Al2 In1 Sn1 in Fm-3m
functional: WC
volume: 22 A^3/atom

Ag1 Ge1 Sb1 in P2_13
functional: HSE06
remark: doubtful: this method may have relaxed the cell to another structure than the given one; without LO-TO splitting
highest optical phonon frequency at Γ: 147 cm^-1